Computed values

Task: estimate the r2SCAN meta-GGA result for marcasite-type OsP2 (Pnnm).
Answer: highest Γ-point phonon frequency without LO–TO splitting 538 cm-1, relative contribution of the strongest band to the total infrared intensity 38 %, integrated molar absorption coefficient of the strongest IR line 972 km/mol per formula unit, volume-normalised total infrared band strength 56.94 km/mol per Å³ and wavenumber of the most intense infrared absorption band 255 cm-1

Task: estimate the r2SCAN meta-GGA result for YMg9 (P-6m2).
Answer: highest Γ-point phonon frequency without LO–TO splitting 265 cm-1, lowest optical phonon frequency 35 cm-1 and ν(Y) for oscillation in unison with its own images 70 cm-1

Q: What does r2SCAN meta-GGA give for Li4 O5 U1 (I4/m)?
A: The highest Γ-point phonon frequency without LO–TO splitting is 717 cm-1, the relative contribution of the strongest band to the total infrared intensity is 30 %, the integrated molar absorption coefficient of the strongest IR line is 2348 km/mol per formula unit, the volume-normalised total infrared band strength is 78.16 km/mol per Å³ and the wavenumber of the most intense infrared absorption band is 585 cm-1.

Q: What does r²SCAN+U give for Al1 Cu3 O6 Sc2 (P63/mcm)?
A: The highest Γ-point phonon frequency without LO–TO splitting is 761 cm-1, the relative contribution of the strongest band to the total infrared intensity is 47 %, the integrated molar absorption coefficient of the strongest IR line is 4034 km/mol per formula unit, the volume-normalised total infrared band strength is 60.82 km/mol per Å³ and the wavenumber of the most intense infrared absorption band is 358 cm-1.

Q: What does r2SCAN meta-GGA give for Sm2Hf2O7 pyrochlore?
A: The highest Γ-point phonon frequency without LO–TO splitting is 784 cm-1, the dominant Raman peak position (120–400 cm⁻¹ window) is 316 cm-1, the absolute Raman efficiency of the dominant line in the 120–400 cm⁻¹ window is 180.9 10⁻⁹ per cm and steradian, the area of the most intense Raman band in the 120–400 cm⁻¹ range as a percentage of the full-spectrum area is 61 % and the total Raman dS/dΩ (non-LO modes, 120–400 cm⁻¹) is 214.2 10⁻⁹ per cm and steradian.

Task: estimate the r2SCAN meta-GGA result for B2 Co2 Sc1 (Fddd).
Answer: highest Γ-point phonon frequency without LO–TO splitting 812 cm-1, lowest optical phonon frequency 86 cm-1 and phonon ω_rms 408 cm-1

Task: estimate the r²SCAN+rVV10 result for O8 S2 Te1 (P-1).
Answer: highest Γ-point phonon frequency without LO–TO splitting 1406 cm-1, dominant Raman peak position (120–400 cm⁻¹ window) 329 cm-1, absolute Raman efficiency of the dominant line in the 120–400 cm⁻¹ window 274.5 10⁻⁹ per cm and steradian, area of the most intense Raman band in the 120–400 cm⁻¹ range as a percentage of the full-spectrum area 18 % and total Raman dS/dΩ (non-LO modes, 120–400 cm⁻¹) 692.1 10⁻⁹ per cm and steradian

Task: estimate the r2SCAN meta-GGA result for Hf1 Mo2 O8 (P-3m1).
Answer: highest Γ-point phonon frequency without LO–TO splitting 1024 cm-1, dominant Raman peak position (700–1400 cm⁻¹ window) 786 cm-1, absolute Raman efficiency of the dominant line in the 700–1400 cm⁻¹ window 468.5 10⁻⁹ per cm and steradian, area of the most intense Raman band in the 700–1400 cm⁻¹ range as a percentage of the full-spectrum area 42 % and total Raman dS/dΩ (non-LO modes, 700–1400 cm⁻¹) 781.7 10⁻⁹ per cm and steradian

Task: estimate the r2SCAN meta-GGA result for loellingite FeAs2.
Answer: highest Γ-point phonon frequency without LO–TO splitting 338 cm-1, relative contribution of the strongest band to the total infrared intensity 45 %, integrated molar absorption coefficient of the strongest IR line 1127 km/mol per formula unit, volume-normalised total infrared band strength 55.61 km/mol per Å³ and wavenumber of the most intense infrared absorption band 240 cm-1

Task: estimate the r2SCAN meta-GGA result for O2 S1 Si1 (R-3m).
Answer: highest Γ-point phonon frequency without LO–TO splitting 1214 cm-1, dominant Raman peak position (120–400 cm⁻¹ window) 209 cm-1, absolute Raman efficiency of the dominant line in the 120–400 cm⁻¹ window 263.4 10⁻⁹ per cm and steradian, area of the most intense Raman band in the 120–400 cm⁻¹ range as a percentage of the full-spectrum area 41 % and total Raman dS/dΩ (non-LO modes, 120–400 cm⁻¹) 437.7 10⁻⁹ per cm and steradian

Task: estimate the r²SCAN+rVV10 result for Al2 Bi1 In1 Sb2 (P3m1).
Answer: highest Γ-point phonon frequency without LO–TO splitting 320 cm-1, wavenumber of the most intense infrared absorption band 294 cm-1, relative contribution of the strongest band to the total infrared intensity 41 %, integrated molar absorption coefficient of the strongest IR line 449 km/mol per formula unit and volume-normalised total infrared band strength 5.75 km/mol per Å³

Q: What does r2SCAN meta-GGA give for MoOF4 (I4)?
A: The highest Γ-point phonon frequency without LO–TO splitting is 972 cm-1, the dominant Raman peak position (700–1400 cm⁻¹ window) is 972 cm-1, the absolute Raman efficiency of the dominant line in the 700–1400 cm⁻¹ window is 193.6 10⁻⁹ per cm and steradian, the area of the most intense Raman band in the 700–1400 cm⁻¹ range as a percentage of the full-spectrum area is 46 % and the total Raman dS/dΩ (non-LO modes, 700–1400 cm⁻¹) is 247.9 10⁻⁹ per cm and steradian.